Computed values

EAM (force field) predicts that intermetallic Ni2CuAl [P4/mmm] (remark: doubtful: it relaxed to a cell whose proportions differ from the given one's by over 8%; without LO-TO splitting) has a highest phonon wavenumber at q = 0 (without LO–TO splitting) of 319 cm^-1.